Computed values

With PBEsol, we obtain for a (0001)-oriented surface of hexagonal close-packed Rh (19.5 Å film) a surface formation energy of 2.35 J m-2.

With PET-OMAD-S (machine-learned potential), we obtain for a (1 0 0)-oriented surface of Sc2S2Se (I-4m2) (9.4 Å film) a surface formation energy of 0.74 J m-2.

Calculations on the (010) surface of Zr2NbCN2 (Imm2) (9.0 Å film) with PET-MAD-S 1.6 (machine-learned potential) yield a surface formation energy of 1.43 J m-2.

With PET-OMat-S (machine-learned potential), we obtain for a (11-20)-oriented surface of ordered Zn0.5Cd0.5Se (R3m) (6.2 Å film) a surface formation energy of 0.28 J m-2.

With RPBE, we obtain for a (1 1 0)-oriented surface of MoNb (Pm-3m) (13.7 Å film) (remark: doubtful: it includes the strain energy of another functional's geometry) a surface formation energy of 2.52 J m-2.

Calculations on a (0 1 0)-oriented surface of Zn2CdO3 (Imm2) (10.2 Å film) with SevenNet-0 (machine-learned potential) yield a surface formation energy of 0.80 J m-2.

Calculations on a (0 0 1)-oriented surface of B1 PbS (8.9 Å film) with PBE (remark: doubtful: it includes the strain energy of another functional's geometry) yield a surface formation energy of 0.23 J m-2.

Calculations on a (1 0 0)-oriented surface of AlRbO2 (Pna2_1) (8.5 Å film) with LDA (remark: doubtful: it includes the strain energy of another functional's geometry) yield a surface formation energy of 0.72 J m-2.

Calculations on a (1 0 0)-oriented surface of ordered In0.4Ga0.6P (Imm2) (6.0 Å film) with PBE yield a surface formation energy of 0.69 J m-2.

With PBE, we obtain for a (1 1 0)-oriented surface of Al3Co (P4/mmm) (9.7 Å film) a surface formation energy of 1.61 J m-2.

With WC, we obtain for a (1 1 0)-oriented surface of WP (I4_1md) (3.4 Å film) (remark: doubtful: it includes the strain energy of another functional's geometry) a surface formation energy of 2.19 J m-2.

With PBEsol, we obtain for a (11-20)-oriented surface of Y2GdN3 (P-3m1) (3.4 Å film) a surface formation energy of 1.66 J m-2.

Calculations on the (010) surface of Pt2Si (Pnma) (3.6 Å film) with PBEsol yield a surface formation energy of 1.70 J m-2.

With PBE, we obtain for a (1 0 0)-oriented surface of ordered Cd0.8Hg0.2S (I-4m2) (6.3 Å film) a surface formation energy of 0.34 J m-2.

Calculations on a (1 0 1)-oriented surface of Co2CaGe2 (I4/mmm) (7.4 Å film) with optB86b-vdW (remark: doubtful: it includes the strain energy of another functional's geometry) yield a surface formation energy of 1.68 J m-2.

Calculations on a (11-20)-oriented surface of TiMoC2 (P-6m2) (7.1 Å film) with r2SCAN yield a surface formation energy of 2.30 J m-2.

Calculations on a (1 1 0)-oriented surface of Pt5CoFe4 (P4/mmm) (5.7 Å film) with EAM (force field) yield a surface formation energy of 2.64 J m-2.

Calculations on the (11-20) surface of GaAlSb2 (R3m) (6.6 Å film) with PBE+D3(BJ) (remark: doubtful: it includes the strain energy of another functional's geometry) yield a surface formation energy of 0.71 J m-2.

With PBE, we obtain for the (110) surface of Na2CdSi (F-43m) (4.9 Å film) a surface formation energy of 0.24 J m-2.

With MACE-MPA-0 (machine-learned potential), we obtain for a (0 0 1)-oriented surface of Co (Fm-3m) (12.2 Å film) a surface formation energy of 2.61 J m-2. Experimentally, Co (Fm-3m) has a mean surface energy of 2.282 J/m² (high temperature, near melting point).

Calculations on a (1 0 0)-oriented surface of ordered Ga0.2Al0.8As (Imm2) (4.0 Å film) with PET-OMat-S+D3(BJ) (machine-learned potential) yield a surface formation energy of 0.79 J m-2.

With LDA, we obtain for the (001) surface of Ni3Ga2Sb2 (C2/m) (5.1 Å film) (remark: doubtful: it includes the strain energy of another functional's geometry) a surface formation energy of 0.73 J m-2.

Calculations on a (1 0 1)-oriented surface of Fe2LaGe2 (I4/mmm) (3.8 Å film) with LDA (remark: doubtful: it includes the strain energy of another functional's geometry) yield a surface formation energy of 1.82 J m-2.

With PBE, we obtain for the (001) surface of KF (Fm-3m) (16.3 Å film) a surface formation energy of 0.18 J m-2.

Calculations on a (0 0 1)-oriented surface of ordered Sc0.5In0.5N (I4_1/amd) (9.1 Å film) with WC (remark: doubtful: it includes the strain energy of another functional's geometry) yield a surface formation energy of 1.09 J m-2.

Calculations on a (0 1 0)-oriented surface of P2Te3 (Pnma) (5.8 Å film) with PBEsol (remark: doubtful: it includes the strain energy of another functional's geometry) yield a surface formation energy of 0.33 J m-2.

With PBE, we obtain for the (11-20) surface of wurtzite GaP (P63mc) (7.8 Å film) a surface formation energy of 0.64 J m-2. In experiments on GaP (F-43m), the surface energy is 0.94 J/m² ((110) face, fracture energy, fracture experiments).

With r2SCAN+rVV10, we obtain for the (11-20) surface of LiMoC2 (R-3m) (9.2 Å film) (remark: doubtful: it includes the strain energy of another functional's geometry) a surface formation energy of 1.29 J m-2.

Calculations on a (11-20)-oriented surface of Ni4Co2Fe (R-3m) (3.7 Å film) with EAM (force field) yield a surface formation energy of 2.10 J m-2.

With PBE, we obtain for a (1 1 0)-oriented surface of CuCoAl2 (P4/mmm) (6.0 Å film) (remark: doubtful: it includes the strain energy of another functional's geometry) a surface formation energy of 1.53 J m-2.

Calculations on the (100) surface of gamma-TiCu (P4/nmm) (10.9 Å film) with EAM (force field) yield a surface formation energy of 1.69 J m-2.

Calculations on a (0 0 1)-oriented surface of wolframite-type NbScO4 (P2/c) (7.6 Å film) with PBEsol yield a surface formation energy of 1.40 J m-2.